transition-state theory on r²SCAN+rVV10 run on OH-terminated amorphous SiO2 (4.1 OH nm⁻²), bis(cyclopentadienyl)dimethylhafnium adsorbed on a full inhibitor layer of acetic acid (bound by AcOH + OH* → C2H3O2* + H2O; 3.4 per nm²), less one molecule per cell,, A = 1.45 nm² per cell (remark: not checked against measurements; one patch of a glass that a learned potential made; the slab has a lower form; with estimated vibrations) finished: Arrhenius E_a for molecular desorption at 250 °C = 0.66 eV, log10 of the desorption prefactor of the molecularly adsorbed species in s⁻¹ at 250 °C = 17.8, 150 °C rate constant for desorption as the intact molecule, as log10(k/s⁻¹) = 9.9, 250 °C rate constant for desorption as the intact molecule, as log10(k/s⁻¹) = 11.4, 350 °C rate constant for desorption as the intact molecule, as log10(k/s⁻¹) = 12.4